Simulation summary

TiHfTaSe6 (#8), two-dimensional (2D) nanosheet, 2L
functional: HSE06+D3(BJ)
computed band gap: 0.00 eV

Ru2Ir2Co (#71)
functional: DFT (PBEsol)
volume: 13.0 Å³ per atom

β-GaSe, Ru_Ga, substituted fraction x = 1/16
functional: r2SCAN+D3(BJ)
lattice constant a: 3.762 Å
lattice constant c: 15.96 Å
mean distance from the doped site to its 4 nearest neighbours: 2.392 Å
change in volume per atom: -0.605 %

HfNi2Te3(001) slab (#12), film 21.3 angstroms in thickness
functional: DFT (r2SCAN)
density of states within about 0.2 eV of the Fermi level: 0.813 states/eV per atom

V8GaC4 (#2), neutral Vac_C (site 2 of 2), periodic cell with 26 atoms
functional: hybrid DFT (HSE06)
density of states within about 0.4 eV of the Fermi level: 0.500 states/eV per atom

MoO3-II (P21/m), Ag substituting for Mo, 1 in 8
functional: GW (G0W0@r2SCAN)
computed widest gap near the Fermi level: 1.598 eV
computed gap between filled and empty levels: 1.598 eV
lab value: undoped MoO3 (α): band gap 3.0 eV (approximate, reported values vary from 2.7 to 3.2 eV)

AgInSeTe (Cc), (010) surface, 4.4 Å film
functional: DFT (r2SCAN)
computed smallest direct gap: 2.188 eV

In3Ga5P7As (#25), Pb_Ga (site 4 of 5), substituted fraction x = 1/10
functional: WC
remark: doubtful: it includes the strain energy of another functional's geometry
substitution energy: 1.80 eV

Sr2Pd4GeBi3 (P-4m2), neutral Pd-on-Bi antisite (4-fold site), 30-atom cell, from the pure elements
functional: DFT (r2SCAN)
formation energy: 0.41 eV

BaBi3 (Pm-3m), (111) surface, 8.8 Å film
functional: DFT (PBEsol)
remark: doubtful
density of states within about 0.2 eV of the Fermi level: 0.577 states/eV per atom

Ti3Sn6S6P2Se10 (P1), close pair
functional: rVV10
density of states within about 0.4 eV of the Fermi level: 0.485 states/eV per atom
interaction energy of the pair (negative for attraction): -0.003 eV

LaTa2Ru3 (#123), neutral Ru_Ta, 24-atom supercell, elemental reference states
functional: PET-OMAD-S (machine-learned potential)
formation energy: 2.29 eV

MgLaRhSi2 (I-4m2), (100) surface, 4.1 Å film
functional: PBEsol+DMFT
largest lasting moment of a d shell in the paramagnet: 0.053 μB
largest instantaneous moment of a d shell: 1.110 μB
mass enhancement of the quasiparticles: 1.025

La3Ru (#62), Os_Ru, substituted fraction x = 1/8
functional: r2SCAN+rVV10
density of states within about 0.4 eV of the Fermi level: 1.057 states/eV per atom

BiF3(0001) slab (#165), film 3.6 angstroms in thickness
functional: DFT (LDA)
remark: doubtful: it includes the strain energy of another functional's geometry
surface energy: 0.61 J/m²

BaSrNiPtPb6 (#38)
functional: hybrid DFT (HSE06)
formation energy: -0.41 eV per atom